Computed values

AlHg$_{3}$CuO$_{5}$ [P$\bar{3}$m1, trigonal] / r2SCAN+rVV10 / energy of formation: -0.93 eV/atom
Ru$_{4}$Pr$_{8}$O$_{19}$ [P$\bar{4}$, tetragonal] / DFT-r2SCAN / energy of formation: -2.71 eV/atom